* monoclinic ZrO₂ (P2₁/c), O-site S (SO), charge -1, spin 1/2, on the O site with 3 Zr at a mean 2.09 Å, about C1 symmetry, nucleus: Zr with 7 O at 2.07 to 2.28 Å, 3.17 Å from the atom with the most spin: r²SCAN on HSE06 geometries (remark: not checked against measurements) quadrupole coupling eQVzz/h of ⁹¹Zr -9.42 MHz